Computed values

[DFT-PBEsol] CaScLi2Ga2 in P-3m1: mean density of states in a window of roughly ±0.2 eV centred on EF = 0.622 states/eV per atom
[DFT-PBEsol] δ-NbNi3, (010) in-plane biaxial strain of +0.8%: mean density of states in a window of roughly ±0.2 eV centred on EF = 0.653 states/eV per atom, total energy per atom referenced to zero strain = 2.029 meV per atom, avg. in-plane stress (+ = tension) = 3.386 GPa
[DFT-PBEsol] Si7C in P-4m2, -2.4% biaxial strain in the (110) plane: mean density of states in a window of roughly ±0.2 eV centred on EF = 0.066 states/eV per atom, total energy per atom referenced to zero strain = 12.47 meV per atom, avg. in-plane stress (+ = tension) = -4.891 GPa
[HSE12] Y2ZnSi in Amm2, on the lattice of Y2ZnAl: mean density of states in a window of roughly ±0.2 eV centred on EF = 0.739 states/eV per atom, mean carrier speed at the Fermi energy = 3.307 10⁵ m/s